Calculated properties

lone rhenium atom on a free-standing one-layer h-BN membrane with a 21.8° pentagon/heptagon tilt grain boundary of the N-N bonded type was studied in RPBE on r2SCAN+rVV10 geometries (remark: not checked against measurements; the saddle is unconfirmed; assumes that the spin changes freely), where its out-of-plane migration barrier through the layer, starting at the deepest site equals 3.18 eV.
Within DD-PBE0 on HSE06 geometries, an Y–vacancy defect pair (YLa–VO) in hexagonal lanthana (charge +1, spin 1/2, on the O site with 6 La at a mean 2.73 Å, about Cs symmetry, nucleus: Y with 6 O at 2.19 to 2.61 Å, part of the defect, 3.97 Å from the atom with the most spin) (remark: the isotropic part lacks core polarization) is found to have a ⁸⁹Y isotropic hyperfine coupling constant of -17.2 MHz and an anisotropic ⁸⁹Y hyperfine parameter b (A∥ = a + 2b) of -2.56 MHz.
Within r2SCAN+rVV10, polar o-ZrO2 co-doped on the cation sublattice with Ca (6.25%) and Mo (6.25%) (stress-free boundary conditions, one quasirandom Zr28Ca2Mo2O64 simulation cell, whole-cell polarization switching that swaps polar and spacer layers) is found to have a mean anion shift relative to the cation sublattice of 0.563 Å and an effective charge per anion over the polarization reversal path of -1.99 e.
SiI3OCH(CH3)2* dissociation to SiI2OCH(CH3)2* + I* on the Ti5Si3(0001) surface exposing both Si and Ti was studied in optB88-vdW//rev-vdW-DF2 (remark: the same calculation in rev-vdW-DF2 missed its lab check; the program warned about an electronic state; an adsorbate has partly split; it probably has a faster way to split), where its forward barrier E_a,fwd, referenced to the adsorbed reactant equals 0.08 eV.
Within PBE0-D3(BJ)//ωB97X-D3(BJ), the ligand redistribution Nb(CH3)3Cl2(g) + Zn(C2H5)2(g) → Nb(C2H5)(CH3)3Cl(g) + Zn(C2H5)Cl(g) (remark: not checked against measurements) is found to have a Δ_rH(298 K) of 14.0 kJ mol⁻¹.
The band of the antisymmetric Hf-O stretch of O bonded to three Hf (mixed with the bend of OH bonded to two Hf; the highest in wavenumber of 3 such; one mode per cell) at the reacting site after the step O-H* + O-HfCl3* → (O)2HfCl2* + HCl (earlier: HfCl4 binds at O-H and loses Cl as HCl; one surface proton had also moved) on hydroxylated monoclinic HfO2(001), with 7.6 bridging OH per nm² (1.1 nm² cell) was studied in rev-vdW-DF2 (remark: not checked against measurements; the product may have lower forms), where its integrated IR absorption intensity per cell, polarised along the surface normal equals 67 km/mol.
An added O atom (bonded to 1 H at 0.96 Å and 1 Si at 1.64 Å with an angle of 125°; 0.2 Å into the amorphous SiO2 from the interface) at a Si dangling bond (backed by three Si) with added OH (charge 0; 0.1 Å into the Si from the interface) in a stack of N-incorporated SiO2 on Si(001) was studied in r2SCAN ΔSCF on HSE06 geometries (remark: atoms' shifts narrowly missed their lab check; one small model of the interface), where its O 1s core-electron binding energy shift (ΔCEBE), zeroed at the interior average of the amorphous SiO2 film without the defect equals -1.11 eV.
The reaction O-Co(iPr-amd)* + N2H4 → O-Co(NHNH2)* + HiPr-amd (co-reactant's ligand exchange; following O-H* + Co(iPr-amd)2 → O-Co(iPr-amd)* + HiPr-amd; the grafted Co is bonded to one O and one OH of the surface; iPr-amd = N,N'-diisopropylacetamidinato) on α-cristobalite SiO2(101) with 4.9 Q3 silanols (single Si-OH) per nm² (A = 1.63 nm² per surface cell) was studied in HSE06-D3(BJ)//r2SCAN+rVV10 (remark: r2SCAN+rVV10 missed its lab check on barriers; the reference surface isn't in its lowest form; the reference surface relaxed to a lower form), where its energy barrier measured from the adsorbed state equals 0.44 eV, its apparent barrier referenced to separated reactants equals -0.85 eV, its reverse barrier from the adsorbed products equals 0.23 eV and its overall barrier height, largest energy difference between any state and a later, higher one, counting desorption equals 1.96 eV.
The reaction N-H* + B(OMe)3 → N-B(OMe)2* + MeOH (first ligand exchange) on β-Si3N4(0001) functionalized with 6.0 NH2 and 6.0 NH per square nanometer (in-plane supercell area of 1.50 nm²) was studied in HSE06-D3(BJ)//r2SCAN+rVV10 with a ωB97M-V cluster correction (remark: not checked against measurements), where its binding energy of the reactant to the surface (negative if bound) equals -0.55 eV, its E_rxn (non-interacting reactants to non-interacting products) equals 0.01 eV, its reaction energy ΔE from non-interacting reactants to adsorbed products, desorption not included equals -0.25 eV and its desorption energy of the gas-phase product equals 0.26 eV.
SrZrO3 (perovskite, 8 f.u. cell, 1 C in place of Zr) (σ = 0, P1, pseudocubic a ≤ b ≤ c, monodomain, 0 K, clamped (fixed-strain) response) was studied in PBEsol (remark: the same calculation in r2SCAN+rVV10 missed its lab check), where its average static permittivity ⟨ε_s⟩ equals 29.1, its a-axis static dielectric constant equals 27.8, its static relative permittivity along the b axis equals 29.5 and its static k value in the c direction equals 29.9.
Within rev-vdW-DF2, MoCp2Cl2 adsorbed on Mo(110) precovered with 9.1 CO per nm² (in-plane cell area 1.75 nm²) (remark: this method missed its lab check on clean surfaces; an adsorbed state may be short-lived; it may split as it lands; it binds differently on the clean surface) is found to have a ΔΔE_ads vs. clean surface (positive = weaker binding) of 1.17 eV.
An In atom (bonded to 6 O at 2.08 to 2.55 Å) in a-In–Ga–Zn–O with cation ratio In:Ga:Zn = 2:3:1 (quenched structure 3, no defects) was studied in HSE06 on r2SCAN geometries (remark: such values missed their lab check, which had only other elements; a learned potential made the glass), where its quadrupole coupling constant C_Q of ¹¹⁵In equals 127 MHz.
Within PBEsol (partly with r2SCAN force constants) + T-matrix, Mg on Ge's site in diamond-cubic Ge (Fd-3m) (charge -2) (remark: not checked against measurements; the host's gap nearly or wholly closes in this functional; sensitive to a small gap between the defect's levels) is found to have a lowest resonant phonon-scattering frequency, sharp or broad, from the scattering phase shifts of 1.7 THz.
An O atom (bonded to 1 In and 3 Ga; 3.73 Å from the defect) at interstitial H (charge +1; as a hydroxyl; nearest metals Zn at 2.4 Å, Ga at 2.5 Å, Ga at 2.5 Å, In at 2.7 Å and In at 2.8 Å) in amorphous In-Ga-Zn oxide (In:Ga:Zn = 1:4:1) was studied in r2SCAN (remark: such values missed their lab check; a learned potential made the glass), where its ¹⁷O quadrupole coupling C_Q (eQV_zz/h) equals 2.93 MHz and its EFG tensor asymmetry equals 0.41.
Within rev-vdW-DF2//r2SCAN+rVV10, the reaction Al(OH)3* → Al vacancy + Al(OH)3(g) at a top Al atom (originally bonded to 6 F) on six-coordinate site of α-AlF3(01-12) (surface area of 1.92 nm² per cell) (remark: not checked against measurements; a state may be metastable) is found to have an etch product desorption energy of 5.94 eV.
A free-standing (0001) nanofilm (thickness 0.65 nm) of osmium (P63/mmc, no. 194) (3 atomic layers thick, top surface covered by an ordered oxygen overlayer at 7.7 atoms nm⁻², T = 300 K, current ∥ [11-20]) was studied in r2SCAN (remark: not checked against measurements), where its ballistic Landauer conductance per unit width at μ − E_F = -0.2 eV equals 7.42 G₀/nm, its ballistic Landauer conductance per unit width at μ − E_F = -0.1 eV equals 7.48 G₀/nm, its ballistic Landauer conductance per unit width at μ − E_F = +0.1 eV equals 7.85 G₀/nm and its ballistic Landauer conductance per unit width at μ − E_F = +0.2 eV equals 7.03 G₀/nm.
the short-circuited Ru(0001)/Pca2_1-Hf0.5Zr0.5O2(111)/Ru(0001) heterostructure (thickness 6 cation planes, ordered alloy, hcp Ru electrodes strained onto the film, abrupt single-domain, P with respect to cubic fluorite, top interface with its first electrode layer replaced by W, P directed toward the top) was studied in PBEsol on r2SCAN+rVV10 geometries (remark: the same calculation in HSE06 missed its lab check; the film became distorted at an interface), where its φ_Bn at the interface where P points from the electrode into the film equals 1.50 eV, its n-type Schottky barrier with polarisation pointing towards the interface equals 1.06 eV, its hole barrier height for polarization directed away from the interface equals 2.52 eV and its hole barrier height for polarization directed toward the interface equals 2.96 eV.
Within HSE06, Ti on Hf's site next to a vacancy of Si in HfSiO4 (I41/amd) (charge -3, spin 1/2, about Cs symmetry, nucleus: O with 1 Si at 1.62 Å and 2 Hf at 2.26 to 2.27 Å, 2.21 Å from the atom with the most spin) is found to have a smallest-magnitude principal value of the ¹⁷O hyperfine tensor of -69.4 MHz, a ¹⁷O principal hyperfine coupling constant (middle by magnitude) of -69.7 MHz, a ¹⁷O principal hyperfine coupling constant (largest in magnitude) of -112 MHz and a core contribution to the ¹⁷O Fermi contact term of 10.2 MHz.
Within HSE06 on r2SCAN geometries, germanium (space group Fd-3m) with a substitutional magnesium concentration of 1.4×10²¹ atoms/cm³ (3.12 at.%) (periodic charge-neutral doping, pristine r2SCAN lattice constants, SOC not included, using the L-valley conduction band edge) (remark: this method missed its lab check; the band edge that is followed isn't the host's outermost in this method) is found to have a calculated shift in bandgap energy from the undoped to the doped crystal (host-like band edges) of -0.241 eV.
a free-standing Hf0.5Zr0.5O2 slab (parent phase: non-polar orthorhombic Pbcn, orientation: (100), cation layers: 6) (orientation referred to a 4.9 Å × 5.7 Å × 5.2 Å cell, cation planes alternately Hf and Zr, 1 surface O replaced 1:1 with NH per 30 Å² on each face) was studied in one-shot HSE06 on r2SCAN+rVV10 orbitals and geometries (remark: not checked against measurements; it may have no barrier to the lower form; sensitive to the arrangement of H; only metastable; the k-mesh can miss a band edge), where its E_vac − E_VBM averaged over both surfaces equals 6.75 eV, its mean of the top- and bottom-surface EAs equals 1.80 eV and its calculated bandgap energy (counting any surface states) equals 4.95 eV.
Within DD-PBE0 on HSE06 geometries, a Mg–Si defect pair (MgC–SiC) in carbon (Fd-3m, no. 227) (charge -1, spin 1/2, about Cs symmetry, nucleus: Si with 4 C at 1.83 to 1.94 Å and 1 Mg at 2.22 Å, part of the defect, 1.94 Å from the atom with the most spin) is found to have a site spin magnetisation (Voronoi-cell integration) of 0.017 electrons.
SiHCl3 on the bare GaN(10-10) surface (coverage 1.01 per nm², reacted: split into SiHCl2 (on Ga and N) and Cl (on Ga), 1 Si-Cl bond opened) was studied in HSE06-D3//r2SCAN+rVV10 (remark: not checked against measurements; other products may be lower), where its E_ads for reactive adsorption from the gas phase (negative if exothermic) equals -3.44 eV.
A Zn atom (bonded to 5 O; to 6 O without the defect; 3.69 Å from the defect) at an O vacancy holding two H (charge +2; as one H on metal and a hydroxyl; the missing O was bonded to 2 Ga and 1 Zn; nearest metals Ga at 1.7 Å, Ga at 1.9 Å, Zn at 2.3 Å, Zn at 2.7 Å and Ga at 3.4 Å) in amorphous Ga-Zn oxide (Ga:Zn = 1:1) was studied in HSE06 on r2SCAN geometries (remark: such values missed their lab check; a learned potential made the glass), where its ⁶⁷Zn quadrupole coupling constant (C_Q) equals 17.6 MHz.
Within harmonic transition-state theory on rev-vdW-DF2, the reaction Al(CH3)3* + Ti(CH3)Cl3* → Al(CH3)3Cl* + Ti(CH3)Cl2* on Al-terminated Al3Ti(110) (remark: this method missed its lab check on barriers; the program warned about an electronic state; only an estimate, as no saddle converged; further bonds break past the saddle) is found to have a log10 of the forward rate constant in site⁻¹ s⁻¹ at 200 °C and unit coverages of -1.1, a log10 of the forward rate constant in site⁻¹ s⁻¹ at 300 °C and unit coverages of 1.6, a log10 of the forward rate constant in site⁻¹ s⁻¹ at 400 °C and unit coverages of 3.4 and a log10(k_rev/s⁻¹) at 300 °C, per site at unit coverages of 5.8.